Relaxed structures from a DFT study of the reaction O-H* + Ge(NMe2)4 → O-Ge(NMe2)3* + HNMe2 (first ligand exchange) on hydroxylated α-Al2O3(0001), with 15.3 bridging OH per nm²

They can include metastable forms, forms that only their symmetry keeps from distorting, and reference structures, such as a clean host or a free molecule. Many lattices were held, and may come from another functional. Learned potentials proposed many of the starting structures, and made any amorphous part.

A slab (49 Al, 6 C, 1 Ge, 38 H, 3 N and 84 O atoms), relaxed in r2SCAN+rVV10 with the first 35 atoms held:
181
Lattice="12.5758 0 0 -6.2879 10.891 0 0 0 27.5" pbc="T T F"
Al 0.001 0 6
Al 8.085 1.556 6
Al 3.594 3.112 6
Al -0.897 4.668 6
Al 7.187 6.224 6
Al 2.696 7.78 6
Al -1.796 9.335 6
O 11.002 0.59 6.137
O 1.299 1.069 6.137
O 3.871 1.453 6.137
O 6.511 2.146 6.137
O 9.383 2.625 6.137
O -0.621 3.009 6.137
O 2.019 3.702 6.137
O 4.892 4.181 6.137
O 7.464 4.565 6.137
O -2.472 5.258 6.137
O 0.401 5.737 6.137
O 2.972 6.121 6.137
O 5.612 6.814 6.137
O -4.091 7.293 6.137
O -1.519 7.677 6.137
O 1.121 8.369 6.137
O 3.994 8.848 6.137
O 6.565 9.233 6.137
O -3.37 9.925 6.137
O -0.498 10.404 6.137
O 2.074 10.788 6.137
Al 5.39 1.038 7.002
Al 0.899 2.594 7.002
Al 8.984 4.149 7.002
Al 4.492 5.705 7.002
Al 0.001 7.261 7.002
Al -4.49 8.817 7.002
Al 3.594 10.373 7.002
Al 2.696 0.518 7.277
Al 10.78 2.074 7.279
Al 6.289 3.63 7.279
Al 1.798 5.189 7.282
Al -2.693 6.742 7.278
Al 5.388 8.3 7.282
Al 0.9 9.854 7.28
O 4.278 0.064 8.277
O 6.789 0.56 8.276
O 9.599 0.935 8.277
O -0.213 1.623 8.277
O 2.298 2.114 8.274
O 5.107 2.488 8.278
O 7.868 3.181 8.281
O 10.378 3.672 8.273
O 0.619 4.045 8.278
O 3.376 4.737 8.286
O 5.887 5.226 8.278
O 8.698 5.599 8.277
O -1.109 6.286 8.277
O 1.405 6.781 8.284
O 4.201 7.15 8.292
O 6.968 7.848 8.277
O -3.093 8.338 8.271
O -0.276 8.708 8.277
O 2.478 9.405 8.28
O 4.991 9.896 8.276
O -4.772 10.268 8.276
Al 3.593 3.109 9.145
Al -0.896 4.664 9.144
Al 7.181 6.226 9.14
Al -1.791 9.328 9.148
Al 0.002 0.001 9.152
Al 8.088 1.554 9.152
Al 2.692 7.79 9.171
Al 5.394 1.028 9.605
Al 0.897 2.593 9.607
Al 8.979 4.152 9.604
Al 4.479 5.709 9.614
Al 0.01 7.259 9.611
Al -4.49 8.824 9.601
Al 3.592 10.377 9.611
O -0.631 3.234 10.441
O 8.302 7.188 10.446
O -1.527 7.889 10.44
O 8.363 0.127 10.46
O 11.19 0.488 10.461
O 1.118 0.966 10.464
O 3.872 1.663 10.456
O 6.696 2.036 10.459
O 9.19 2.527 10.464
O 2.21 3.575 10.463
O 4.702 4.074 10.467
O 7.458 4.797 10.466
O -2.287 5.146 10.461
O 0.227 5.64 10.479
O 2.963 6.321 10.524
O 5.794 6.709 10.465
O 1.324 8.236 10.477
O 3.805 8.743 10.455
O 6.571 9.47 10.45
O -3.178 9.805 10.461
O -0.678 10.29 10.456
Al 2.702 0.494 11.382
Al 10.777 2.081 11.378
Al 6.287 3.631 11.364
Al 1.798 5.152 11.435
Al -2.693 6.739 11.365
Al 5.397 8.341 11.378
Al 0.913 9.843 11.389
Al -0.012 0.043 11.727
Al 8.058 1.583 11.724
Al 3.565 3.078 11.704
Al -0.905 4.683 11.704
Al 7.179 6.27 11.693
Al -1.795 9.345 11.717
Al 2.707 7.77 11.764
O 5.126 2.665 12.546
O 0.624 4.202 12.532
H -0.588 6.879 12.523
O -0.256 8.884 12.513
O 6.935 0.45 12.594
H 4.853 0.56 12.639
O 9.602 1.125 12.565
O -0.418 1.569 12.62
O 2.453 1.965 12.611
H 0.321 2.205 12.63
O 7.643 3.126 12.618
O -2.043 3.572 12.6
H 8.404 3.734 12.643
O 3.176 4.582 12.643
H 3.997 5.086 12.58
O 5.997 5.171 12.605
O 8.699 5.773 12.567
O -1.304 6.224 12.608
O 4.274 7.465 12.608
O 6.791 7.788 12.596
O -2.934 8.216 12.593
H 7.537 8.412 12.626
O 2.292 9.321 12.61
O 5.13 9.824 12.573
H 3.062 9.917 12.634
O -4.762 10.425 12.558
O -2.211 10.863 12.622
H 4.701 6.639 12.848
O 1.648 6.668 12.8
H 7.284 0.119 13.426
H 2.864 1.67 13.429
H -1.633 3.268 13.415
H 6.393 4.869 13.429
H -2.545 7.958 13.432
H 0.023 8.696 13.438
H 5.376 9.445 13.42
H 9.776 1.367 13.475
H 5.325 2.831 13.467
H 0.75 4.436 13.488
H 8.83 6.11 13.455
H -4.599 10.675 13.468
H 4.33 5.666 14.47
Ge 1.525 6.67 14.561
H -1.267 5.222 14.781
N 0.456 8.132 15.03
N 0.803 5.009 15.066
H -1.414 7.175 15.104
H 2.11 9.427 15.11
H 5.115 7.066 15.217
H 0.514 10.212 15.225
H 2.736 4.221 15.336
C 4.333 6.305 15.35
H -1.439 8.919 15.418
H -0.749 3.687 15.491
C -0.569 4.772 15.489
C 1.108 9.337 15.529
H 1.411 3.098 15.643
N 3.029 6.889 15.579
C -0.877 7.989 15.591
C 1.74 4.139 15.769
H 4.615 5.667 16.203
H -0.786 5.136 16.505
H 1.171 9.364 16.627
H -0.875 7.803 16.678
H 1.799 4.345 16.849
C 2.778 7.144 16.985
H 1.722 7.358 17.169
H 3.359 8.004 17.352
H 3.049 6.274 17.606
